First-principles data

Formula; Case; Theory; Shortest bond length Zr-O [Å]; Longest bond length Zr-O [Å]; Bond length Zr-H [Å]; Bond length Zr-C (to the adsorbate) [Å]
clean monoclinic ZrO2(-111) surface; "surface Zr atom (bonded to 6 O and H, and to C of the adsorbate; 1.5 Å below the adsorbate-free surface's top heavy atom) beside intact adsorbed Hf(NEtMe)4, surface coverage 0.75 nm⁻²"; r2SCAN+rVV10; 2.07; 2.15; 2.28; 2.91